First-principles data

1. Ru(10-11): cyclo[C(CCH2)CHCH(O)CHCH]* → cyclo[C(CCH)CHCH(O)CHCH]* + H*: optB88-vdW//rev-vdW-DF2 (remark: the same calculation in rev-vdW-DF2 missed its lab check) activation barrier relative to the adsorbed reactant 0.44 eV